Simulation summary

compound & space group & system & theory & remark & result \\
\hline
CS3Sc4 & I4/mmm, no. 139 & - & r2SCAN meta-GGA & - & density of states within about 0.2 eV of the Fermi energy 0.350 states/eV per atom \\
Ca6O5F & C2/m & (010) surface, 15.2 Å film & r2SCAN+D3(BJ) & - & density of states within about 0.2 eV of the Fermi energy 0.134 states/eV per atom \\
Ni4Rh(110) slab & I4/mmm, no. 139 & film 3.6 angstroms in thickness & HSE12s & doubtful: the run may have ended in a false, metastable or unconverged electronic or spin state & density of states within about 0.2 eV of the Fermi energy 0.212 states/eV per atom; spin polarisation of the electronic states near the Fermi level -11.50 %; largest local spin magnetic moment μ_spin 1.572 Bohr magnetons \\
MoTi(001) slab & Pmmn, no. 59 & film 8.9 angstroms in thickness & v2-sregTM & - & density of states within about 0.2 eV of the Fermi energy 1.572 states/eV per atom \\
Ta5W4Zn & - & (101)-oriented film, ≈13-Å-thick layer, film plane {510} in the underlying cubic frame, outermost Ta exchanged for V & HISS & - & density of states within about 0.2 eV of the Fermi energy 0.480 states/eV per atom; spin polarisation of the electronic states near the Fermi level 7.61 %; largest local spin magnetic moment μ_spin 2.360 Bohr magnetons \\
Ta5W4 & I4/mmm & (110) surface, 20.5 Å film & HSE06 hybrid DFT & - & density of states within about 0.2 eV of the Fermi energy 0.649 states/eV per atom \\
Co5TaV2(100) slab & I4/mmm, no. 139 & film 9.0 angstroms in thickness & BEEF-vdW & - & density of states within about 0.2 eV of the Fermi energy 1.311 states/eV per atom \\
LaMg2Y2(001) slab & Cmcm, no. 63 & film 8.2 angstroms in thickness & DFT (PBEsol) & - & density of states within about 0.2 eV of the Fermi energy 1.336 states/eV per atom \\
GdLa2O3 & - & (10-10)-oriented film, thickness t ≈ 9 Å (ordered-cell indices), Y substitution at the outermost La sites & HSE06 hybrid DFT & - & density of states within about 0.2 eV of the Fermi energy 0.211 states/eV per atom; spin polarisation of the electronic states near the Fermi level -18.05 %; largest local spin magnetic moment μ_spin 7.005 Bohr magnetons \\
Mg3LaY2Ir3 & Amm2 & - & r2SCAN meta-GGA & - & density of states within about 0.2 eV of the Fermi energy 0.490 states/eV per atom \\
AlCuMnPt(110) slab & F-43m, no. 216 & film 4.2 angstroms in thickness & r2SCAN meta-GGA & doubtful & density of states within about 0.2 eV of the Fermi energy 0.459 states/eV per atom; spin polarisation of the electronic states near the Fermi level -21.33 % \\
Pd5Te2(100) slab & C2/m, no. 12 & film 12.4 angstroms in thickness & r2SCAN meta-GGA & doubtful: the cells may differ in a second way, such as a distortion that only some of them made, so their differences needn't come from the stated change & density of states within about 0.2 eV of the Fermi energy 0.626 states/eV per atom \\
InLa2Pt2(100) slab & P4/mbm, no. 127 & film 7.8 angstroms in thickness & HSE06 hybrid DFT & doubtful & density of states within about 0.2 eV of the Fermi energy 0.428 states/eV per atom \\
Tb2O3 (terbium(III) oxide) & P-3m1, no. 164 & - & PBEsol+SOC & - & density of states within about 0.2 eV of the Fermi energy 2.403 states/eV per atom; largest local spin magnetic moment μ_spin 5.749 Bohr magnetons; largest magnitude of the atomic orbital moment μL 1.708 Bohr magnetons \\
Nb2Pt & I4/mcm, no. 140 & - & DFT (PBEsol) & - & density of states within about 0.2 eV of the Fermi energy 0.968 states/eV per atom; G_Hill 90.17 GPa; E_Hill 239.0 GPa; second-order elastic constant C11 333.4 GPa; second-order elastic constant C12 194.0 GPa; second-order elastic constant C13 136.1 GPa \\
In2Sn7 & P-31m & (10-10) surface, 19.7 Å film & HSE06 hybrid DFT & doubtful & density of states within about 0.2 eV of the Fermi energy 0.471 states/eV per atom \\
GeHf(001) slab & Fm-3m, no. 225 & film 5.4 angstroms in thickness & r2SCAN meta-GGA & - & density of states within about 0.2 eV of the Fermi energy 0.328 states/eV per atom \\
Ga3Zr5 & - & (101)-oriented film, slab thickness of about 7 Å & HSE06 hybrid DFT & - & density of states within about 0.2 eV of the Fermi energy 0.845 states/eV per atom \\
CGaV2(10-10) slab & P63/mmc, no. 194 & film 7.5 angstroms in thickness & r2SCAN+SOC & - & density of states within about 0.2 eV of the Fermi energy 0.765 states/eV per atom \\
CuOPU(100) slab & P4/nmm, no. 129 & film 7.4 angstroms in thickness & LDA+U & - & density of states within about 0.2 eV of the Fermi energy 0.121 states/eV per atom; spin polarisation of the electronic states near the Fermi level 57.88 %; largest local spin magnetic moment μ_spin 1.711 Bohr magnetons \\
Pt4V(101) slab & I4/m, no. 87 & film 9.8 angstroms in thickness & DFT (PBEsol) & - & density of states within about 0.2 eV of the Fermi energy 1.137 states/eV per atom \\
Au4NiY5(110) slab & P4/mmm, no. 123 & film 5.0 angstroms in thickness & DFT-LDA & - & density of states within about 0.2 eV of the Fermi energy 0.957 states/eV per atom \\
P3W2 & C2/m, no. 12 & - & vdW-DF & - & density of states within about 0.2 eV of the Fermi energy 0.329 states/eV per atom \\
AuBi4Pd2(10-11) slab & R-3m, no. 166 & film 11.8 angstroms in thickness & r2SCAN+SOC & doubtful & density of states within about 0.2 eV of the Fermi energy 0.327 states/eV per atom \\